Crystal  Symmetry  Case  Theory  Remark  Electron work function [eV]
Hf4GeC2P(11-20) surface  #187  5.0 Å thick film  DFT (r2SCAN)  -  3.57
SrMgAg(100) surface  #62  7.7 Å thick film  DFT (r2SCAN)  -  3.31
Fe5Pt2Pd2Ni(110) surface  #99  7.5 Å thick film  DFT (PBEsol)  -  4.87
Rh3Ni2CuAl6  C2/m  (001) surface, 6.2 Å film  DFT (PBEsol)  -  4.90
B1 thorium(IV) carbide(001) surface  -  13.2 Å thick film  r²SCAN+SOC  -  2.73
SrBiAs  Cmcm  (001) surface, 4.3 Å film  DFT (r2SCAN)  -  4.04
La2Pt2Au(101) surface  #127  12.1 Å thick film  vdW-DF2  -  3.31
Ag2Cu3(100) surface  #123  6.9 Å thick film  DFT (LDA)  -  4.65
La2PdGa10(101) surface  #139  4.3 Å thick film  DFT (PBEsol)  -  4.08
TiNb3Ga2  -  film, in (010) orientation,, thickness ≈ 13 Å, indices referred to the ordered cell, In substituted for the outermost Ga  DFT (r2SCAN)  -  4.49
CrCo5  C2/m  (100) surface, 14.7 Å film  DFT (PBEsol)  doubtful  4.71
V3Ru4Ni(100) surface  #139  10.5 Å thick film  r²SCAN+rVV10  -  4.92